Simulation summary

Formula  Symmetry  measured  Method  Result
AuVSe3  Pm  -  r2SCAN+rVV10  formation energy per atom -0.5 eV per atom
Ag3RuCl6  C2/m  -  r2SCAN+rVV10  formation energy per atom -0.7 eV per atom
Cs4CdSbAs  R3m  -  r2SCAN  shear modulus μ 5 GPa; modulus of elasticity 12 GPa
bixbyite Ti$_2$O$_3$  -  Ti2O3 (hexagonal, R-3c): density = 4.6 g/cm³ (theoretical density)  r2SCANh  theoretical E$_g$^dir 0.76 eV; ρ 4.39 g/cm^3; energy above the convex hull of competing phases 9 meV atom⁻¹